{"formula": "AlCrSe3", "sg": "P-3m1", "xc": "r2SCAN+rVV10", "E_form [eV/atom]": -0.88}
{"formula": "LaGdMoO6", "sg": "C222, #21", "xc": "r2SCAN", "E_form [eV/atom]": -3.15}
{"formula": "CuB6S3", "sg": "R-3, #148", "xc": "r2SCAN", "E_form [eV/atom]": -0.18}
{"formula": "CaLaNi10", "sg": "P-4m2, #115", "xc": "r2SCAN", "E_form [eV/atom]": 0.02}